DFT results

Within LDA, a neutral Ge interstitial in ordered Ge₀.₇₅Si₀.₂₅ (P1̄) (in the germanium-rich limit, using a cell of 32 atoms) (remark: doubtful) is found to have a formation enthalpy of 3.40 eV.
Within PBE, CoAl₃ (1 1 0) (P4/mmm) (7.8 Å thick layer) is found to have a mean nearest-neighbour (NN) spacing of 2.521 Å, a slab thickness between the outermost nuclei of 6.076 Å and a separation of the closest pair of atoms of 2.402 Å.